Simulation summary

With r²SCAN-D4//ωB97X-D3(BJ), we obtain for the product complex of the gas-phase abstraction Ru(CH2CHCH2)2(cod) + OH → Ru(cyclo[CH2CH2CHCHCH2CHCHCH])(CH2CHCH2)2 + H2O (doublet; cod: 1,5-cyclooctadiene) (remark: not checked against measurements) a relative enthalpy at 298 K (vs. separated reactants) of -134.7 kJ/mol.
With rev-vdW-DF2, we obtain for Ru(dmpd)2 adsorbed on Ru(10-15) precovered with 1.2 dmpd per nm² (1.69 nm² cell, dmpd: 2,4-dimethylpentadienyl) (remark: this method missed its lab check on clean surfaces; an adsorbed state may be short-lived) an E<sub>ads</sub> (negative if bound) of -3.21 eV and a change in adsorption energy relative to the clean surface (positive = weaker binding) of 1.48 eV.
Calculations on Li substituting for Ti (Li<sub>Ti</sub>) in RuTi (Pm-3m) with PBEsol on r²SCAN geometries (remark: not checked against measurements; may not be converged with the cell's size) yield a defect formation energy of dissolved Li, chemical potentials fixed by bulk Li and bulk Ti of 1.52 eV.
With RPBE on r²SCAN geometries, we obtain for La on Hf's site in HfC (Fm-3m) (rich limits set by the pure elements or spontaneous vacancies, ignoring other compounds) (remark: not checked against measurements) a heat of solution of bulk lanthanum at the Hf-rich limit of 3.93 eV and a heat of solution of bulk lanthanum at the C-rich limit of 2.81 eV.
With DFT-r2SCAN, we obtain for an In atom (bonded to 5 O; 3.45 Å from the defect) at an O vacancy (charge 0; the missing O was bonded to 3 Ga; nearest metals Ga at 1.5 Å, Ga at 1.6 Å, Ga at 2.3 Å, In at 3.5 Å and Ga at 3.7 Å) in amorphous oxide of In and Ga in the atomic ratio 1:5 (remark: such values missed their lab check, which had only other elements; a learned potential made the glass) a ¹¹⁵In C_Q of 234 MHz and an EFG asymmetry parameter η of 0.61.
With rev-vdW-DF2, we obtain for Zn(C<sub>2</sub>H<sub>5</sub>)<sub>2</sub> on Ir(111) with 4.8 preadsorbed C<sub>2</sub>H<sub>5</sub> per nm² (in-plane cell area 1.03 nm²) (remark: it may split as it lands) a d<sub>min</sub>(Zn–Ir), adsorbate Zn to surface Ir of 2.57 Å, a d<sub>max</sub>(Zn-C) within the adsorbate of 2.09 Å and a max. C-C bond length (adsorbate) of 1.52 Å.
Calculations on a single P adatom on W(100) with transition-state theory on RPBE with r²SCAN+rVV10's prefactor (remark: the same calculation in r2SCAN+rVV10 missed its lab check on barriers) yield a hop frequency per pathway in the second easiest direction at 25 °C of 4.8e-16 s⁻¹, a hop frequency per pathway in the second easiest direction at 100 °C of 2.3e-10 s⁻¹, a hop frequency per pathway in the second easiest direction at 250 °C of 0.00066 s⁻¹ and a hop frequency per pathway in the second easiest direction at 400 °C of 2.6 s⁻¹.
With HSE06-D3//r²SCAN+rVV10, we obtain for SiMe3Cl adsorbed on GaN(0001), with three F for every four top Ga atoms (coverage 0.95 per nm², reacted: split into SiC3H9 (on F) and Cl (on Ga), 1 Si-Cl bond opened) (remark: not checked against measurements; the slab has an unscreened polarization field; other products may be lower) an E<sub>ads</sub> for reactive adsorption from the gas phase (negative if exothermic) of -2.15 eV.
With HSE06 on r²SCAN geometries, we obtain for a Ga atom (bonded to 5 O; 2.00 Å from the defect) at an O vacancy (charge 0; the missing O was bonded to 4 Ga; nearest metals Ga at 2.0 Å, Ga at 2.1 Å, Ga at 2.3 Å, Ga at 2.3 Å and Ga at 3.1 Å) in amorphous-phase Ga<sub>2</sub>O<sub>3</sub> (remark: such values missed their lab check; a learned potential made the glass; the sign means little, as η is near 1) a ⁷¹Ga C_Q of 19.7 MHz.
With r²SCAN+rVV10, we obtain for the band of the Si-O stretch of O bonded to Hf and Si (mixed with the Hf-O stretch of O bonded to Hf and Si; one mode per cell) at the reacting site before the step O-HfCl3* + glycol → O-HfCl2(OCH2CH2OH)* + HCl (earlier: HfCl4 binds at O-H and loses Cl as HCl) on hydroxylated α-cristobalite SiO<sub>2</sub>(101) (single silanols, 4.9 OH/nm²) (in-plane cell area of 1.6 nm²) (remark: not checked against measurements) an I<sub>IR</sub> per cell (E ⊥ surface) of 400 km/mol.
Calculations on a hydroxyl's O at interstitial H (charge +1) in amorphous oxide of In and Zn in the atomic ratio 1:2 with LAK on r²SCAN geometries (remark: such values missed their lab check; a learned potential made the glass; some sites aren't minima in HSE06; some sites include a lasting rearrangement of the glass) yield a ¹⁷O C_Q magnitude (mean of 27 sites) of 5.31 MHz, a minimum magnitude of the ¹⁷O quadrupolar coupling constant C_Q over 27 sites of 2.67 MHz, an upper end of the range of ¹⁷O C_Q magnitudes across 27 sites of 7.44 MHz, a SD (1σ) of abs(C_Q) for ¹⁷O over 27 sites of 1.36 MHz, a site-averaged ¹⁷O quadrupolar coupling magnitude abs(C_Q) over 3 sites bonded to 2 In of 5.45 MHz and a mean absolute ¹⁷O NQCC (C_Q) for the 6 sites with a first coordination shell of 2 In and 1 Zn of 5.39 MHz.
Calculations on Pt diffusion via vacancies in NbSi<sub>2</sub> (niobium disilicide) (P6<sub>2</sub>22) (Si-site substitutional–vacancy pair, vacancy also on the Si site) with PBEsol on r²SCAN geometries (remark: not checked against measurements) yield an impurity–vacancy binding energy (positive if attractive) of 0.32 eV.
With HSE06 ΔSCF on r²SCAN geometries, we obtain for an O atom (of a hydroxyl; neighbours Zn at 1.90 Å (which has 4 O), Zn at 1.95 Å (4 O), Ga at 2.26 Å (5 O); H at 1.005 Å; 1.01 Å from the defect) at interstitial H (charge +1; as a hydroxyl; nearest metals Ga at 2.3 Å, Zn at 2.4 Å, Zn at 2.4 Å, Ga at 2.7 Å and Ga at 3.0 Å) in amorphous 1:4:1 indium-gallium-zinc oxide (remark: a learned potential made the glass; without the cell's charged background, about 0.2 eV higher per unit of positive charge) an O 1s core-level shift (CLS) from the mean O binding energy in the pristine film of 0.69 eV.
With RPBE, we obtain for Re (P63/mmc) (in tension along [2-1-10], other stresses relaxed) (remark: in r2SCAN the structure is unstable, or nearly so, even before it's strained) a σ<sub>true</sub> at 1% tensile strain of 4.24 GPa, a σ<sub>true</sub> at 2.5% tensile strain of 9.75 GPa, a σ<sub>true</sub> at 5% tensile strain of 15.0 GPa, a σ<sub>true</sub> at 7.5% tensile strain of 17.9 GPa, a σ<sub>true</sub> at 8.8% tensile strain of 19.1 GPa and a σ<sub>true</sub> at 9.4% tensile strain of 19.4 GPa.
Calculations on the gas-phase dissociation TeCl(OSiMe3)⁻ → TeCl⁻ + OSiMe3 with ωB97M-V//ωB97X-D3(BJ) (remark: not checked against measurements) yield a dissociation energy D_0 of 2.65 eV.
With DFT-PBEsol, we obtain for the band of the antisymmetric N-H stretch of hydrogen-bonded NH2 bonded to Si (one mode per cell) at the reacting site before the step N-H* + SiMe3(NMe2) → N-SiMe3* + HNMe2 on a-Si<sub>3</sub>N<sub>4</sub> with NH<sub>2</sub> and NH surface densities of 4.3 and 4.3 nm⁻² (in-plane cell area of 1.2 nm²) (remark: such values missed their lab check in r2SCAN+rVV10; one small patch, and a learned potential made the glass) a harmonic wavenumber of 3540 cm⁻¹.